DFT results

Formula	Space group	Case	Method	Bulk modulus B [GPa]
TlPt2S3	P-3m1	-	r2SCAN+rVV10	43
AsOsSb	P21/c	-	r2SCAN meta-GGA	156
Cu2HfIn	Fm-3m	-	r2SCAN meta-GGA	137
MgTa2Si2	P4/mbm	-	r2SCAN meta-GGA	164
AlCsO6Ti2	P-1	-	r2SCAN+rVV10	83
CoNi3Sc2Si4	P-4m2	-	r2SCAN meta-GGA	154
Ni3Sn-type MoRh3	-	-	DFT (PBE)	273
AlO3Rb3	C2/m	-	r2SCAN+rVV10	45
BNi4Sc	P6/mmm	-	r2SCAN meta-GGA	189
B4Co2Ta	P-4m2	-	r2SCAN meta-GGA	314
ErRuSn	Pnma	-	DFT (PBE)	107
PrCrGe3	P63/mmc	-	DFT (PBE)	93
CuS2Sm	P21/c	-	r2SCAN+rVV10	88
Br6CsN2Ta	I-4m2	-	r2SCAN+rVV10	11
IrPt2V	P4/mmm	-	r2SCAN meta-GGA	283
LuSiTi	P4/nmm	-	r2SCAN meta-GGA	102
P2S6Zn2	C2/m	-	r2SCAN meta-GGA	26
O6Si2Ti	P-1	-	r2SCAN+rVV10	61
NaSe3Tl	Cmc21	-	r2SCAN+rVV10	26
TlGdTe2	R-3m	-	r2SCAN meta-GGA	33
B4OTi4	Pmmm	spin-restricted	r2SCAN meta-GGA	237
B2BaO6Zr	P21	-	r2SCAN meta-GGA	131
MgRh6Si4	P-6m2	-	r2SCAN meta-GGA	214
BrCsF	I4/mmm	-	r2SCAN+rVV10	23